{"compound": "InGaZnO4 in a low-density amorphous state at 5.53 g/cm³", "system": "In atom (neighbours O at 2.14, 2.16, 2.18, 2.22 and 2.31 Å; nearest metal Ga at 3.11 Å; 2.08 Å from the defect) at an O vacancy (charge +1; the missing O was bonded to 2 In and 1 Zn; nearest metals In at 2.1 Å, In at 2.1 Å, Zn at 2.7 Å, Zn at 3.6 Å and Zn at 3.7 Å)", "method": "LAK on r²SCAN geometries", "remark": "not checked against measurements; a learned potential made the glass; it may ionize in a larger cell; the isotropic part lacks core polarization; this form is never the stable one in HSE06", "isotropic ¹¹⁵In hyperfine coupling [MHz]": 1457, "principal ¹¹⁵In hyperfine value (smallest in size) [MHz]": 1414, "principal ¹¹⁵In hyperfine value (middle in size) [MHz]": 1416, "principal ¹¹⁵In hyperfine value (largest in size) [MHz]": 1540}